DFT results

When an O atom (bonded to 3 Al at 1.72 to 1.86 Å; 1.7 Å into the amorphous Al2O3 from the interface) in a stack of Al2O3 on cation-terminated In0.5Ga0.5As(001) is calculated with PBEsol ΔSCF on HSE06 geometries (remark: atoms' shifts narrowly missed their lab check; one small model of the interface; the alloy is an ordered stand-in), the O 1s binding energy shift relative to the average inside the amorphous Al₂O₃ is -1.09 eV, the O 1s XPS shift (initial-state part, referenced to the average peak position inside the amorphous Al₂O₃ film) is -0.90 eV and the screening contribution to the O 1s binding energy shift relative to the average in the amorphous Al₂O₃ interior is -0.19 eV.
We ran HSE06 on r2SCAN geometries on S on As's site at the Ga core of the 90° Shockley partial in GaAs [F-43m] (Burgers vector 1/6⟨112⟩, line along ⟨110⟩, glide plane (111), core structure: glide set, with the double-period reconstruction, one defect per 16.0 Å of line) (remark: not checked against measurements) and found that its stable q (core site, EF − EV = Eg/2) is 1 e and its most stable charge state in the bulk with the Fermi level at mid-gap is 1 e.
We ran ωB97M-V//ωB97X-D3(BJ) on RhCl(CO)₂ + SiH₃ → Rh(CO)₂ + SiH₃Cl (abstraction, gas phase) and found that its Eckart κ(T) for the highest transition state at T = 100 °C is 1, its Eckart κ(T) for the highest transition state at T = 200 °C is 1, its Eckart κ(T) for the highest transition state at T = 300 °C is 1 and its Eckart κ(T) for the highest transition state at T = 400 °C is 1.
When the reaction TiCpCl3(g) + 5/2 [AlCl3]2(g) + 15/2 H2(g) → Al3Ti(s) + AlCp(g) + AlCl3(g) + 15 HCl(g) is calculated with ωB97M-V with measured sublimation enthalpies and rev-vdW-DF2's formation energy of the solid (remark: this method missed its lab check), the reaction enthalpy ΔH at T = 298 K is 18.88 eV.
When the gas-phase reaction AlH2(dmap) → AlH(CH3N(CH3)CH2CH(CH2)O) + H2 (dmap: 1-dimethylamino-2-propoxide) is calculated with rev-vdW-DF2//PBE0-D3(BJ) (remark: not checked against measurements), the enthalpy change for the reaction at 298 K is 119.6 kJ/mol.
We ran LAK on r2SCAN geometries on an O atom (bonded to 2 In and 1 Ga at 1.84 to 2.12 Å) in low-density a-InGaZnO₄ (ρ = 5.53 g/cm³) (melt-quench model no. 5, without defects) (remark: such values missed their lab check; a learned potential made the glass) and found that its C_Q(¹⁷O) is 4.58 MHz.
We ran r2SCAN-D4//PBE0-D3(BJ) on the gas-phase reaction [AlCl2(NEtMe)]2 → 2 AlCl2(NEtMe) (remark: not checked against measurements) and found that its enthalpy of dissociation at 298 K is 274.7 kJ/mol.
When polar orthorhombic (Pca21) Hf0.5Zr0.5O2 with Ce on 6.25% of the cation sites ((111) film at -3% biaxial strain, one quasi-random Hf15Zr15Ce2O64 cell, single domain, axis 1 the long one and 3 along the polarization as counted from fluorite) is calculated with LDA (remark: not checked against measurements), the C44 is 87 GPa, the C55 is 98 GPa and the C66 is 137 GPa.